Task: estimate the HSE06+D3 result for AlClS [P3m1, #156] (uniaxial strain ε = +0.5% along [1-100]).
Answer: lowest zone-centre optic mode frequency (negative when imaginary) 80.91 cm⁻¹